Simulation summary

m-zirconium(IV) oxide, Nb_Zr-N_O associate, charge -1, spin 1/2, on the O site with 4 Zr at a mean 2.21 Å, about C1 symmetry, nucleus: Zr with 6 O at 2.07 to 2.31 Å and 1 N at 2.19 Å, 3.34 Å from the atom with the most spin by DD-PBE0 on HSE06 geometries (remark: hardly checked against measurements for such a metal; the isotropic part lacks core polarization) => b(⁹¹Zr) (axial hf coupling, A∥ = a + 2b) -0.98 MHz
rhombohedral dibismuth tritelluride (#166), Ru_i by hybrid DFT (HSE06) (remark: a lower state may be missing; spin-orbit coupling matters here, and is left out; less sure for a partly filled d or f shell; a charge may not be stable; this method missed its lab check) => (2+/+) thermodynamic transition level above the valence band edge 0.60 eV, (2+/+) thermodynamic transition level below the conduction band edge 0.27 eV, (+/0) thermodynamic transition level above the valence band edge 0.73 eV, (+/0) thermodynamic transition level below the conduction band edge 0.13 eV, (0/2-) thermodynamic transition level above the valence band edge 0.81 eV, (0/2-) thermodynamic transition level below the conduction band edge 0.06 eV